Computed values

Al2In3P3Sb2 (space group R3m) by PBEsol (remark: without LO-TO splitting) → highest-frequency Γ mode without LO–TO splitting 421 cm⁻¹